First-principles data

Compound & Symmetry & System & Theory & Remark & Defect formation energy [eV] \\
\hline
ordered Ga$_{0.5}$Al$_{0.5}$Sb & R3m & $\mathrm{Ga_{Sb}}^{0}$ center (next to 3 Al and 1 Ga), 28-atom cell, μ$_{i}$ = μ$_{i}$(pure element) & AM05 & doubtful: it includes the strain energy of another functional's geometry & 1.84 \\
MoTaS$_{2}$Se$_{2}$ & P$\bar{6}$m2 & $\mathrm{V_{Se}}^{0}$ center, 24-atom cell, μ$_{i}$ = μ$_{i}$(pure element) & r2SCAN+rVV10 & doubtful: it includes the strain energy of another functional's geometry & 3.14 \\
SnGeSi4N8 & Pm & neutral N vacancy (site 1 of 8), 28-atom cell, from the pure elements & LDA & doubtful: it includes the strain energy of another functional's geometry & 2.86 \\
Cu2SnMoS6 & R3 & neutral Cu vacancy (3-fold site), 30-atom cell, from the pure elements & PBE & - & 1.18 \\
ordered AlSe$_{0.5}$S$_{0.5}$ & P$\bar{6}$m2 & $\mathrm{V_{S}}^{0}$ center, 32-atom cell, μ$_{i}$ = μ$_{i}$(pure element) & SevenNet-l3i5 (machine-learned potential) & doubtful: it includes the strain energy of another functional's geometry & 3.70 \\
ordered GeS$_{0.5}$Se$_{0.5}$ & - & $\mathrm{V_{Ge}}^{0}$ center (5-fold site) in a sheet, 36-atom cell, μ$_{i}$ = μ$_{i}$(pure element) & PET-OMat-S (machine-learned potential) & doubtful: it relaxed to a cell whose proportions differ from the given one's by over 8% & 1.05 \\
ordered Ga$_{0.5}$Al$_{0.5}$N & P3m1 & $\mathrm{N_{Al}}^{0}$ center, 36-atom cell, μ$_{i}$ = μ$_{i}$(pure element) & PET-OMat-S (machine-learned potential) & - & 8.85 \\
chalcopyrite MgSiN$_{2}$ & - & $\mathrm{V_{Mg}}^{0}$ center, 32-atom cell, μ$_{i}$ = μ$_{i}$(pure element) & PBE & doubtful: it includes the strain energy of another functional's geometry & 5.54 \\
FePtNi & Cm & neutral C interstitial, 36-atom cell, from the pure elements & PBE & - & 0.78 \\
TaTiTe$_{4}$ & P$\bar{3}$m1 & $\mathrm{V_{Te}}^{0}$ center (next to 3 Ti), 24-atom cell, μ$_{i}$ = μ$_{i}$(pure element) & PET-OMAD-S (machine-learned potential) & doubtful: it includes the strain energy of another functional's geometry & 2.42 \\
NbMoS4 & P-6m2 & neutral Mo vacancy, 24-atom cell, from the pure elements & PET-MAD-S 1.6 (machine-learned potential) & doubtful: it includes the strain energy of another functional's geometry & 6.50 \\
InTe & P6$_{3}$/mmc & $\mathrm{V_{In}}^{0}$ center, supercell of 32 atoms, under tellurium-rich conditions & PET-OMat-S+D3(BJ) (machine-learned potential) & - & 1.34 \\
1T-SnSe$_{2}$ & - & $\mathrm{Cu_{i}}^{0}$ center, supercell of 27 atoms, under selenium-rich conditions & SevenNet-0+D3(BJ) (machine-learned potential) & - & 0.34 \\
ordered Si$_{0.5}$Ge$_{0.375}$Sn$_{0.125}$ & R3m & $\mathrm{V_{Si}}^{0}$ center (site 3 of 4), 32-atom cell, μ$_{i}$ = μ$_{i}$(pure element) & PBE & - & 1.09 \\
CuPt-type In$_{0.5}$Ga$_{0.5}$As & - & $\mathrm{V_{In}}^{0}$ center, 28-atom cell, μ$_{i}$ = μ$_{i}$(pure element) & PBE & doubtful: it includes the strain energy of another functional's geometry & 2.34 \\
FeSi-type RuSi & - & $\mathrm{Si_{Ru}}^{0}$ center, supercell of 32 atoms, under silicon-rich conditions & SevenNet-0 (machine-learned potential) & - & 0.12 \\
ordered Hf$_{0.5}$Ti$_{0.5}$B & P2$_{1}$/m & $\mathrm{B_{i}}^{0}$ center, 32-atom cell, μ$_{i}$ = μ$_{i}$(pure element) & PBE & - & 0.84 \\
Pd$_{4}$Y$_{3}$ & R$\bar{3}$ & $\mathrm{Pd_{Y}}^{0}$ center, supercell of 28 atoms, under yttrium-rich conditions & PBEsol & - & 3.14 \\
Si$_{3}$CGe$_{2}$ & P3m1 & $\mathrm{V_{C}}^{0}$ center (4-fold site), 36-atom cell, μ$_{i}$ = μ$_{i}$(pure element) & PET-OMat-S (machine-learned potential) & - & -1.97 \\
ordered Ga$_{0.6}$Al$_{0.4}$As$_{0.4}$Sb$_{0.6}$ & Cm & $\mathrm{Ga_{Al}}^{0}$ center, 30-atom cell, μ$_{i}$ = μ$_{i}$(pure element) & PBEsol & - & 0.03 \\
Sn$_{2}$ZrBa$_{3}$O$_{9}$ & P4/mmm & $\mathrm{Li_{i}}^{0}$ center, 30-atom cell, μ$_{i}$ = μ$_{i}$(pure element) & r2SCAN & - & 1.30 \\
ordered AlP$_{0.75}$As$_{0.25}$ & Cm & $\mathrm{As_{i}}^{0}$ center, 48-atom cell, μ$_{i}$ = μ$_{i}$(pure element) & revTPSS & doubtful: it includes the strain energy of another functional's geometry & 3.48 \\
Zn$_{3}$Cd$_{3}$S$_{4}$Se$_{2}$ & P3m1 & $\mathrm{V_{Se}}^{0}$ center (next to 3 Cd and 1 Zn), 36-atom cell, μ$_{i}$ = μ$_{i}$(pure element) & MACE-MPA-0 (machine-learned potential) & - & 2.02 \\
Ti2CSn MAX phase & P63/mmc & neutral C interstitial, under +1.6% of biaxial strain in the (0001) plane (on the ordered crystal's own axes), 32-atom cell, from the pure elements & r2SCAN & doubtful: it includes the strain energy of another functional's geometry & 2.72 \\